Calculated properties

formula; symmetry; theory; result
CeTaO4; I4_1/a; r2SCAN+U; "NN Ta–O separation 1.87 angstrom; NN Ce–O separation 2.48 angstrom"
Ca2InBr5; Cmcm; r2SCAN+rVV10; "NN Ca–Br separation 2.83 angstrom; NN In–Br separation 3.05 angstrom"
Ca3Zn2Al9; Immm; r2SCAN meta-GGA; "NN Zn–Al separation 2.60 angstrom; minimum Al–Al interatomic distance 2.65 angstrom; NN Ca–Zn separation 3.14 angstrom; NN Ca–Al separation 3.18 angstrom"
Mg2HfCo9; R-3m; r2SCAN meta-GGA; "minimum Co–Co interatomic distance 2.37 angstrom; NN Hf–Co separation 2.77 angstrom; NN Mg–Co separation 2.79 angstrom"
CsTlSnO3; C2/c; r2SCAN meta-GGA; "NN Sn–O separation 1.94 angstrom; NN Tl–O separation 2.77 angstrom; NN Cs–O separation 2.84 angstrom"
Pb2MgNpO8; Cmmm; r2SCAN meta-GGA; "NN Np–O separation 2.01 angstrom; NN Mg–O separation 2.11 angstrom; NN Pb–O separation 2.13 angstrom"
Ti3Zn2Ga; P4/mmm; r2SCAN meta-GGA; "NN Ti–Zn separation 2.78 angstrom; minimum Ga–Ga interatomic distance 2.80 angstrom"
K2ThI2Br4; I4/mmm; r2SCAN+rVV10; "NN Th–Br separation 2.80 angstrom; NN Th–I separation 3.09 angstrom; NN K–I separation 3.85 angstrom"
Lu2PtSi; Amm2; r2SCAN meta-GGA; "NN Pt–Si separation 2.62 angstrom; NN Lu–Pt separation 2.90 angstrom; NN Lu–Si separation 2.90 angstrom"
Sc2Co3Ga5; Ibam; r2SCAN meta-GGA; "NN Co–Ga separation 2.31 angstrom; NN Sc–Co separation 2.74 angstrom"
La3Zn8Ga3; C2/m; r2SCAN meta-GGA; "NN Zn–Ga separation 2.51 angstrom; minimum Zn–Zn interatomic distance 2.53 angstrom; NN La–Zn separation 3.13 angstrom"
Tl2PbI4; C2/m; r2SCAN+rVV10; "NN Pb–I separation 3.19 angstrom; NN Tl–I separation 3.51 angstrom"